glassy InGaZnO4, In atom (neighbours O at 2.06, 2.11, 2.12, 2.22 and 2.51 Å; nearest metal Ga at 2.94 Å; 5.33 Å from the defect) at an O vacancy (charge +1; the missing O was bonded to 1 In, 1 Ga and 2 Zn; nearest metals Ga at 1.9 Å, Zn at 2.0 Å, In at 2.5 Å, Zn at 2.6 Å and Zn at 3.3 Å) by HSE06 on r2SCAN geometries (remark: a learned potential made the glass; it may ionize in a larger cell; this form is never the stable one in HSE06) -> net s spin on the atom (in its PAW sphere) 0.005 electrons, net p spin on the atom (in its PAW sphere) 0.001 electrons, net d spin on the atom (in its PAW sphere) 0.000 electrons